At the DFT-r2SCAN level, Mn2CoSn (F-43m) (-1% biaxial strain in the (111) plane) (remark: doubtful: the run may have ended in a false, metastable or unconverged electronic or spin state) shows a spin polarisation near the Fermi level of 12.29 % and a largest spin moment on one atom of 3.905 μB.
According to HISS, Au$_{2}$CrO$_{2}$ (P$\bar{3}$m1, #164) (+1% (0001) biaxial strain, out-of-plane dimension fixed) has a spin polarisation near the Fermi level of 55.00 %, a largest spin moment on one atom of 2.627 μB, an energy relative to the unstrained cell of 2.877 meV/atom and a mean in-plane stress, positive in tension of 3.449 GPa.